Crystal & Symmetry & Theory & Enthalpy of mixing ΔH$_{mix}$ from the Imm2 end members SnGe and SnSi [meV/atom] \\
\hline
monoclinic GeSi$_{2}$Sn$_{3}$ & Cm & r²SCAN+D3(BJ) & 11.58 \\